Calculated properties

We ran r²SCAN on Mn6 Nb7 in R-3m, rhombohedral and found that its formation enthalpy is -0.01 eV/atom. When Li3MnTi2Se6 in P-1 is calculated with r²SCAN, the formation enthalpy is -1.30 eV/atom.